Simulation summary

monolayer PdS2 on AuIn2(111)
functional: r2SCAN+rVV10 with HSE06 band edges
remark: this method failed a lab check: a barrier's change between two contacts, against spectra
E_c − E_F at the interface: 0.469 eV
E_F − E_v at the interface: 1.768 eV

Ti(0001) on top of YOF(0001)
functional: r2SCAN+rVV10
interface distance d_int: 1.23 Å

P4/mmm TiAl(101) on Pnma GdScO3(110)
functional: r2SCAN+rVV10 with HSE06 band edges
remark: this method failed a lab check: a barrier's change between two metals on one substrate; 4f levels left out
E_c − E_F at the interface: 1.87 eV
E_F − E_v at the interface: 4.41 eV

film of rhombohedral Ga2O3(0001) on trigonal BaMg2P2(0001)
functional: r2SCAN+rVV10 with HSE06 band edges
band offset VBM(film) − VBM(substrate): -3.24 eV
band offset CBM(film) − CBM(substrate): -0.36 eV

Nb3Au on diamond(111)
functional: r2SCAN with HSE06 band edges
remark: this method failed its lab check
E_c − E_F at the interface: 4.00 eV
E_F − E_v at the interface: 1.29 eV

monolayer SnO on TiC(100)
functional: r2SCAN+rVV10
W_ad (unrelaxed): 0.745 J/m2
vertical distance between the monolayer and the surface: 2.638 Å
work function Φ of the contact: 4.516 eV
sheet-induced vacuum level shift: -1.110 eV

hexagonal Sc2O2S(0001) on cubic PbSe(100)
functional: r2SCAN+rVV10
work of separation W_sep: 0.48 J/m2
shortest film–substrate distance: 2.67 Å
potential step due to the interface dipole: 0.04 eV

cubic ZrMo2(111) on hexagonal Ti2AlC(0001)
functional: r2SCAN+rVV10
work of separation W_sep: 5.47 J/m2
shortest film–substrate distance: 2.79 Å
work function of the film minus that of the substrate: -0.02 eV

MgS/ZnSe0.6875Te0.3125 on GaAs(001)
functional: HSE06 with spin–orbit coupling
band offset CBM(second layer) − CBM(first layer): -0.441 eV
band offset VBM(first layer) − VBM(second layer): -2.259 eV
calculated band gap of the first layer: 4.534 eV
calculated band gap of the second layer: 1.835 eV

WN/diamond(100) metal-semiconductor junction
functional: r2SCAN with HSE06 band edges
remark: this method failed its lab check
E_c − E_F at the interface: 3.50 eV
E_F − E_v at the interface: 1.80 eV

B1 NdTe(100) on cubic Sc2O3(100)
functional: r2SCAN+rVV10
remark: this method failed a lab check: work of separation
work of separation W_sep: 0.94 J/m2

zinc-blende BN(110) on polar orthorhombic ZrO2(110)
functional: r2SCAN+rVV10
work of separation W_sep: 2.49 J/m2
shortest film–substrate distance: 1.53 Å
potential step due to the interface dipole: 3.30 eV